{"formula": "tetragonal RhNiCo2", "sg": "I-4m2", "xc": "r²SCAN", "electron occupation of the 3d subshell per cobalt atom": 7.7, "occupied Co 3d band centre relative to EF [eV]": -2.95, "electron occupation of the 3d subshell per nickel atom": 8.8, "occupied Ni 3d band centre relative to EF [eV]": -2.17, "electron occupation of the 4d subshell per rhodium atom": 8.4, "occupied Rh 4d band centre relative to EF [eV]": -3.28}